[RPBE] YNi4P4 (P4/mmm), (001) surface: Ead of H using RPBE = -0.14 eV
[r2SCAN+U] MgCoO3 (P-1), (001) surface, on: cation: H2O adsorption energy (ΔE_ads) at a cationic metal or metalloid center = -1.16 eV, NH3 adsorption energy (ΔE_ads) at a cationic metal or metalloid center = -1.34 eV, relative energy of adsorption ΔEad(H2O) − ΔEad(NH3) at a surface metal or metalloid ion = 0.17 eV
[DD-r2SCANH] Al2BeP4Si (I-42m): calculated energy gap = 2.2 eV
[r2SCAN+rVV10] AlCu2InTe4 (I-4): mass density = 5.70 g/cm3, energy relative to competing phases = 3 meV/atom, E_coh = 3.45 eV per atom